The (0001) surface of Ag in R-3m (4.9 Å film) was studied in r2SCAN (remark: doubtful: it includes the strain energy of another functional's geometry), where its E_surf equals 0.91 J/m². When Ag (Fm-3m) is measured, the mean surface energy is 1.14 J/m² (crystal-vapour). TaNbN₂ in P-6m2, #187 was studied in PBEsol (remark: doubtful: it includes the strain energy of another functional's geometry), where its formation energy equals -1.57 eV/atom. Within PBEsol, the (100) surface of RuIrNiSi6 in Imm2 (3.9 Å film) is found to have an E_surf of 1.52 J/m². Within LDA, MgGeO₃ ilmenite(0001) (4.6 Å thick) (remark: doubtful: it includes the strain energy of another functional's geometry) is found to have an E_surf of 1.34 J/m². Within PET-OMat-S+D3(BJ) (machine-learned potential), a sheet of W₂MoS₃Se₃ in Cm, #8 (number of layers: 2) is found to have an energy of cleavage of 0.54 J/m². Within PBEsol, ZrO₂(010) in Pnma, #62 (3.4 Å thick) is found to have an electron affinity of 2.89 eV. When ZrO2 (phase not stated) is measured, the electron affinity is 2.5 eV. Within LDA, a sheet of B₂CSe in R3m, #160 (number of layers: 4) is found to have an ionization energy of 4.14 eV. Within PBE, a neutral antimony-on-tellurium antisite (Sb_Te) (3-fold site) in a sheet of Sb₂Te₃ (35-atom host supercell) is found to have a thickness excluding van der Waals radii of 7.571 Å, a mean outward relaxation of the nearest neighbours around the defect of -0.146 Å and a maximum host-atom displacement Δr_max of 0.151 Å.